Task: estimate the vdW-DF3-opt1 result for a (100)-oriented film of Ca1 Cu4 Mg2 (about 8 Å thick (on the ordered crystal's own axes)).
Answer: work function Φ 4.03 eV

Q: What does r2SCAN+SOC give for C on the N site (C_N) (next to 3 Hf and 3 Nb) in hexagonal Hf1 N2 Nb1 in P-6m2, no. 187 (1 in 24)?
A: The mean density of states in a window of roughly ±0.4 eV centred on EF is 0.277 states/eV per atom.